(11-20)-oriented GaZnTa4C2 surface in P-6m2, 6.2 Å film by HISS+SOC => calculated band gap 0.00 eV
VRbN2 in I-42d by hybrid DFT (HSE06) => electron effective mass 0.34 electron masses
ordered BaMg0.5Zn1.5Ga2 in C222, Co-on-Zn substitution (5-fold site), 1 in 9 by hybrid DFT (HSE06) => substitution energy 1.51 eV
Al3Mn, (100)-oriented slab, about 9 Å thick by DFT-PBEsol => density of states within about 0.2 eV of the Fermi level 0.527 states/eV per atom, spin polarisation near the Fermi level -3.09 %, largest spin moment on one atom 2.568 μB
TlAsSe3 in P21, (100) surface, 14.3 Å film by DFT-PBEsol => ionization energy 4.71 eV
ordered Cu2Si0.5Ge0.5Se3 in Cm by vdW-DF-cx (remark: doubtful: the gap is so narrow that the bands may be inverted) => electron effective mass 0.07 electron masses
La2CaSbN in P4/mmm, neutral O interstitial defect, 30-atom cell by DFT-PBEsol => density of states within about 0.4 eV of the Fermi level 0.620 states/eV per atom
(10-10)-oriented RuNb2 surface in P-3m1, 11.7 Å film by DFT (r2SCAN) => mean distance to the nearest neighbour 2.651 Å, distance between the film's outermost nuclei 10.33 Å, shortest distance between two atoms 2.492 Å